Calculated properties

LDA on r²SCAN+rVV10 geometries gives a t-HfO2 (001) slab in vacuum (P42/nmc, 4 cation layers) (indexing cell: 3.6 × 3.6 × 5.2 Å, in-plane lattice: relaxed, reference area: as cut, surfaces: bare) (remark: not checked against measurements) a relative energy of the parent bulk polymorph, referenced to bulk monoclinic P21/c of 114.6 meV per cation.

one-shot HSE06 on r²SCAN+rVV10 orbitals and geometries predicts that a free-standing (001) film of 6 cation layers cut from tetragonal (P42/nmc) ZrO2 (indexed on a 3.6 × 3.6 × 5.2 Å cell, with 1 HCl taken up on each face per 26 Å² cell) (remark: not checked against measurements) has a relative energy of the parent bulk polymorph, referenced to bulk monoclinic P21/c of 96.6 meV per cation.

one-shot HSE06 on r²SCAN+rVV10 orbitals and geometries gives a t-Hf0.5Zr0.5O2 (112) slab in vacuum (P42/nmc, 6 cation layers) (Miller indices referred to a 3.6 × 3.6 × 5.2 Å cell, alternating Hf and Zr planes, clean surface) (remark: not checked against measurements) a relative energy of the parent bulk polymorph, referenced to bulk monoclinic P21/c of 125.9 meV per cation.